Computed values

* CaSiBr6 [R-3, #148]: DFT-HSE06 (remark: doubtful) directionally averaged hole effective mass (harmonic mean) 2.625 m_0
* Hf2GeSiO8 [P-4m2, #115]: DFT-PBEsol (remark: without LO-TO splitting) highest optical phonon frequency at Γ 828 cm^-1
* Hf2ZrCr3N6 [P-62m, #189]: PBEsol+DMFT calculated band gap Eg 0.00 eV
* Hf4TiSe8Te2 [P3m1]: r²SCAN+rVV10 cell volume per atom 25.7 A^3/atom
* Mg3Cu4In [I4/mmm, #139]: DFT-r2SCAN D_calc 5.965 g/cm³, average nearest-neighbor distance 2.702 Å, unit-cell parameter a 4.438 Å, c-axis length 12.49 Å, average In-site bond length (8 nearest neighbors) 2.730 Å
* ScOs2 [Fd-3m, #227], same cell size and shape as NpOs2: MACE-MPA-0 (machine-learned potential) Voigt–Reuss–Hill shear modulus 81.21 GPa, isotropic Young's modulus in the Voigt–Reuss–Hill (VRH) scheme 214.7 GPa, elastic modulus C11 307.0 GPa, elastic modulus C12 148.4 GPa, elastic modulus C44 82.50 GPa, polycrystalline Poisson's ratio ν (Hill average) 0.322
* SnCd3S4 [Pm, #6]: DFT-PBEsol lowest q = 0 optical phonon frequency ν_opt (minus sign if imaginary) 27.35 cm^-1, average high-frequency dielectric constant 7.454, optical absorption threshold at 10 per micron 1.961 eV, reflectance at 589 nm 30.48 %, index of refraction at 589 nm 3.302, k (589 nm) 0.703
* beta-InSe [P63/mmc], -1% uniaxial strain along [0001]: r²SCAN+D3(BJ) cell volume per atom 29.5 A^3/atom
* Ba2Au3Ge [Imm2]: DFT-PBEsol cell volume per atom 27.1 A^3/atom
* In2Al5P3As4 [R3m, #160], at a pressure of 4 GPa: GFN1-xTB (tight binding) cell volume per atom 21.6 A^3/atom
* TiNbSn2As2 [P4mm], +1.5% biaxial strain in the (001) plane: BEEF-vdW cell volume per atom 20.9 A^3/atom
* MnFe2Pt2Pd [P4/mmm, #123]: PET-OMat-S (machine-learned potential) (remark: without LO-TO splitting) highest optical phonon frequency at Γ 236 cm^-1
* PtZn2Ge [P6_3/mmc, #194], (0001) in-plane biaxial strain of +3%: DFT-r2SCAN density of states within about 0.2 eV of the Fermi energy 0.161 states/eV per atom, ΔE vs. the undeformed cell 27.24 meV per atom, mean in-plane stress σ∥ (positive = tensile) 8.595 GPa
* HT-TiPtGe: DFT (LDA) density of states within about 0.4 eV of the Fermi energy 0.487 states/eV per atom
* PbFBr, sheet, on the lattice of PbFI: HSE03 conduction band minimum below the vacuum level 3.99 eV
* Ca2Pd4As3Sb [P-4m2, #115], same cell size and shape as Ba2Pd4As3Sb: DFT-r2SCAN average nearest-neighbor distance 2.738 Å, average Ca-site bond length (18 nearest neighbors) 3.533 Å